Compound; Case; Method; Remark; Standard electrode potential vs SHE [V]
the aqueous half-reaction [Ru(SO4)(H2O)5]⁺ + e⁻ ⇌ [Ru(SO4)(H2O)5]; ligand, in any protonation state: sulfate; ωB97M-V/SMD//B3LYP-D4 with no outer waters and a literature proton hydration energy; "this method missed its lab check; the method's mean absolute error on like measurements is 0.49 V; a structure keeps a stray imaginary mode"; 0.61
aqueous half-reaction [Fe(OH)4]⁻ + e⁻ ⇌ [Fe(OH)4]²⁻; -; ωB97M-V/SMD//B3LYP-D4 with 12 explicit outer waters; the method's mean absolute error on like measurements is 0.19 V; -0.38
aqueous half-reaction [VO(OH)(H2O)4]²⁺ + e⁻ ⇌ [VO(OH)(H2O)4]⁺; -; PBE0-D3(BJ)/SMD//B3LYP-D4 with 12 explicit outer waters; the method's mean absolute error on like measurements is 0.19 V; 1.23
aqueous half-reaction [Co(C6H5O7)(H2O)3] + e⁻ ⇌ [Co(C6H5O7)(H2O)3]⁻; ligand, in any protonation state: citrate; r²SCAN-D4/SMD//B3LYP-D4 with 12 explicit outer waters; the method's mean absolute error on like measurements is 0.30 V; 0.40
aqueous half-reaction [RuF(H2O)5]²⁺ + e⁻ ⇌ [RuF(H2O)5]⁺; -; r²SCAN-D4/SMD//B3LYP-D4 with 12 explicit outer waters; the method's mean absolute error on like measurements is 0.30 V; -0.33
aqueous half-reaction [VOF2(OH)(H2O)2] + e⁻ ⇌ [VOF2(OH)(H2O)]⁻ + H2O; -; r²SCAN-D4/SMD//B3LYP-D4 with no outer waters and a literature proton hydration energy; "the same calculation in ωB97M-V/SMD missed its lab check; the method's mean absolute error on like measurements is 0.26 V"; 0.14
the aqueous half-reaction [CeF3(H2O)5]⁺ + e⁻ ⇌ [CeF3(H2O)3] + 2 H2O; -; ωB97M-V/C-PCM//B3LYP-D4 with no outer waters and a literature proton hydration energy; the same calculation in ωB97M-V/SMD missed its lab check; 1.10
the aqueous half-reaction [MoOF5]⁻ + e⁻ ⇌ [MoOF5]²⁻; -; r²SCAN-D4/SMD//B3LYP-D4 with 12 explicit outer waters; the method's mean absolute error on like measurements is 0.30 V; 0.58